Calculated properties

compound  space group  system  theory  result
LaMg4Ge3  P4/mmm  -  MS1  E_f -0.4 eV atom⁻¹
In2Al3N5  R-3m  under 5 GPa  PBEsol  theoretical band gap 2.4 eV
CaScAs  P4/nmm  -  LDA  near-Fermi-level density of states (DOS, window half-width ≈ 0.2 eV) 1.054 states/eV per atom
Hg4SSe2Te  P4/mmm  -  PBEsol  theoretical band gap 0.0 eV
In3GaP3As  Amm2  +3% biaxial strain in the (001) plane  PBEsol  volume per atom 25 Å3/atom
BaSr3Te2Br4  Pm  -  rVV10  E_f -2.1 eV atom⁻¹
BaTcN3  Cmcm  -  SevenNet-l3i5 (machine-learned potential)  frequency of the lowest Γ-point optical mode (negative values denote imaginary frequencies) -71.19 1/cm
Ta3TiRh2  P4mm  -  r2SCAN+SOC  near-Fermi-level density of states (DOS, window half-width ≈ 0.2 eV) 0.803 states/eV per atom